DFT results

According to DFT-r2SCAN, Ta<sub>3</sub>As<sub>5</sub> (space group Pmmm) (under 12 GPa) has a density of states within about 0.2 eV of the Fermi energy of 0.489 states/eV per atom.

At the DFT-r2SCAN level, Ru<sub>3</sub>Ir<sub>5</sub> (space group Amm2) (remark: doubtful: the k-mesh, or the interpolation on it, may be too coarse) shows a density of states within about 0.2 eV of the Fermi energy of 0.943 states/eV per atom.

At the WC level, TaW<sub>6</sub> (space group I4/mmm) ((001) biaxial strain, ε = +0.75%) (remark: doubtful) shows a density of states within about 0.2 eV of the Fermi energy of 0.357 states/eV per atom.

At the DFT-PBE level, RuCo2NiSi4 (space group R-3m) shows a density of states within about 0.2 eV of the Fermi energy of 0.391 states/eV per atom.